DFT results

## LaMg(111)/La4Ti3O12(0001) stack
r2SCAN+rVV10 results
shortest interatomic distance across the interface: 2.04 Å
interface dipole potential: 1.51 eV

## LaZn(100)/GeSe(100) stack, lattice match 3
r2SCAN+rVV10 results
shortest interatomic distance across the interface: 2.38 Å
interface dipole potential: -0.868 eV

## Pt2Si(112)/BaSrTi2O6(100) [perovskite (110)] stack
r2SCAN+rVV10 results
shortest interatomic distance across the interface: 1.73 Å
interface dipole potential: 1.61 eV

## TiN(100)/LiRhO2(10-14) stack
r2SCAN+rVV10 results
shortest interatomic distance across the interface: 2.08 Å
interface dipole potential: 0.206 eV

## Ni3S2(21-31)/Ba4As2O(101) stack, lattice match 2
r2SCAN+rVV10 results
shortest interatomic distance across the interface: 2.32 Å
interface dipole potential: 3.17 eV

## β-W(110)/tetragonal HfO2(100) stack, lattice match 3
r2SCAN+rVV10 results
shortest interatomic distance across the interface: 2.05 Å
interface dipole potential: 0.864 eV

## WC(11-20)/CaF2(111) stack
r2SCAN+rVV10 results
shortest interatomic distance across the interface: 2.18 Å
interface dipole potential: 1.72 eV

## Pt2Ge(10-11)/monoclinic HfO2(11-1) stack
r2SCAN+rVV10 results
shortest interatomic distance across the interface: 1.82 Å
interface dipole potential: 0.359 eV